Within r2SCAN, sulvanite Cu3NbTe4 (P-43m) is found to have a ρ of 6.22 g/cm3, an energy above the convex hull of competing phases of -101 meV atom⁻¹ and an energy of cohesion of 3.76 eV per atom.
NiO3Th (Pm-3m) was studied in r2SCAN+U+rVV10 fit to orders, Monte Carlo, where its Néel temperature from energy mapping equals 676 K.